Computed values

compound; symmetry; method; result
ThSc2Pd; Cmcm; r2SCAN; ΔE_f -0.41 eV atom⁻¹
NH4AlGeO4; I-4; r2SCAN, without spin-orbit coupling, over all directions; electron band mass 0.48 m_e
Tb2Co2GeC; Immm; r2SCAN; "mass density 8.58 g cm⁻³; decomposition energy (negative if stable) 61 meV per atom; DOS at the Fermi level 0.63 per eV per atom"
InAl2Sb3; Cmc21; PBEsol, with HSE06's band energies; "acoustic scattering fraction of the p-type resistivity ρ_ac/ρ (nearest 5%) 10 %; momentum relaxation time τ_m for holes 160 fs; hole mobility μ_h along the most favorable axis, calculated with full matrix elements 1100 cm² V⁻¹ s⁻¹; magnitude of the Seebeck coefficient at a hole concentration of 10¹⁸ cm⁻³ in that model 300 μV K⁻¹; m*_DOS,h (HSE06 bands) 0.30 m_e; μ(m*_DOS/m_0)^(3/2) for holes 140 cm² V⁻¹ s⁻¹"
TlCu3Se2; C2/m; r2SCAN+rVV10; "mass density 7.99 g cm⁻³; decomposition energy (negative if stable) 24 meV per atom; cohesion energy 3.59 eV atom⁻¹"
AgCuMgGeTe4; I-4; r2SCAN; average volume per atom 30.1 Å³/atom
CaLa(O2)2F; P1; r2SCAN; average volume per atom 13.1 Å³/atom
NaScZr4Co4Bi4Te2; P3m1; r2SCAN; magnetization M 0.00 μB/atom
NiP2; Pnnm; phonons alone in PBEsol, at 300 K; electron mean free path at 300 K 19.6 nm
Ba2Ti2GeO8; Cmm2; TASK; calculated direct–fundamental bandgap difference (TASK) 0.00 eV
Lu2Ge3O9; P213; r2SCANh; calculated E_gap 5.57 eV
Cs5TlSc2(BO3)4; P1; r2SCAN; magnetization M 0.00 μB/atom
AuAlO2; R-3m; r2SCAN, quasi-harmonic to first order; "mean linear thermal expansion coefficient at 300 K from r2SCAN 7.2 10⁻⁶/K; linear thermal expansivity α averaged from 300 K to 1000 K using the r2SCAN meta-GGA 8.7 10⁻⁶/K; r2SCAN Grüneisen parameter γ at 300 K 1.47; (∂P/∂T)_V at 300 K (r2SCAN) 4.02 MPa/K"
Cs3WSbTe3; Pnma; HSE06; calculated E_gap 1.29 eV
AlCr(BO3)2; C2/m; HSE06; calculated smallest direct gap 4.90 eV
RbAu3Ga4S8; Pbam; r2SCANh; magnetization M 0.00 μB/atom